First-principles data

We ran HSE06 on r2SCAN geometries on an In atom (with a share of the trapped electrons; neighbours O at 2.05, 2.22, 2.23, 2.39 and 2.42 Å; nearest metal In at 2.95 Å; 4.48 Å from the defect) at interstitial H (charge -1; as a hydroxyl; nearest metals Ga at 2.3 Å, In at 2.7 Å, In at 2.8 Å, In at 2.9 Å and In at 3.1 Å) in amorphous In-Ga-O with In:Ga = 3:1 (remark: such values missed their lab check, which had only other elements; a learned potential made the glass; metals trap two of the electrons, and in HSE06 such forms are almost never as stable as charge +1; includes a lasting rearrangement of the glass; the sign means little, as η is near 1) and found that its C_Q(¹¹⁵In) is 306 MHz and its η_Q is 0.92.
We ran r2SCAN+SOC on CaNiIn4 (space group Cmcm) (remark: not checked against measurements) and found that its total Fermi surface area, summed over both spins is 18.7 Å⁻², its mean Fermi velocity v_F is 8.45 ×10⁵ m/s and its density of states at the Fermi level is 0.334 states/(eV atom).
When vanadium at the Hf position in monoclinic HfO2 (space group P21/c) (charge -2, spin 3/2, about C1 symmetry, nucleus: O with 3 Hf at 2.09 to 2.19 Å and 1 V at 2.20 Å, 2.2 Å from the atom with the most spin) is calculated with HSE06 hybrid DFT, the ¹⁷O HFC principal value A_ii (lowest in magnitude) is 1.14 MHz, the ¹⁷O HFC principal value A_ii (second largest in magnitude) is 1.56 MHz, the principal component of A(¹⁷O) with the largest absolute value is 2.25 MHz and the core contribution to the ¹⁷O Fermi contact term is 0.17 MHz.
When a surface Ir atom (bonded to O and 9 Ir, and to Cr of the adsorbate; 1.2 Å below the adsorbate-free surface's top heavy atom; one of 2 alike) beside reacted Cr(CO)6 (split into C4CrO4 (on Ir), CO2 (with O from the slab, with no bond to the surface) and CO (on Ir)) on Ir(111), with a quarter layer of O in fcc hollows (2×2) (coverage 0.98 per nm²) is calculated with r2SCAN on r2SCAN+rVV10 geometries (remark: other products may be lower), the atoms-in-molecules (AIM) charge on Ir in the ground state is 0.18 e and the net Bader charge of the core-ionized iridium atom, core-hole charge included is 0.02 e.
When the Li–S complex (Li(Ga)–S(N)) in GaN (M_tot = 2 μ_B at q = +1, M_tot = 1 μ_B at q = 0) is calculated with HSE06 hybrid DFT, the generalised configuration coordinate offset ΔQ between the +1 and 0 charge states is 1.84 amu^½ Å and the ΔR_max between charge states +1 and 0 is 0.18 Å.
We ran harmonic transition-state theory on RPBE//rev-vdW-DF2 on the reaction HCOOH* → HCO* + OH* on Ru(0001) precovered with 1.3 dmpd per nm² (1.59 nm² cell, dmpd: 2,4-dimethylpentadienyl) (remark: an adsorbed state may be short-lived) and found that its 300 °C reverse rate constant per site at unit coverages, log10(k/s⁻¹) is 5.0.
We ran HISS on an O dangling bond (backed by one Hf) near the interface of amorphous HfO2 on monolayer MoS2 (1.4 Å into the amorphous HfO2 from interface 1, total charge 0, reaction: O-H + H′2 → O-H′ + HH′) (remark: one path at one site in one model; not checked against measurements) and found that its energy of reaction (final minus initial state) is 0.00 eV.
When the reactant complex of the gas-phase ligand exchange B(CH3)3 + Si(CH3)3(N(CH3)2) → B(CH3)2(N(CH3)2) + Si(CH3)4 (singlet spin state) is calculated with PBE0-D3(BJ)//ωB97X-D3(BJ) (remark: not checked against measurements), the relative enthalpy at 298 K (vs. separated reactants) is -37.9 kJ/mol.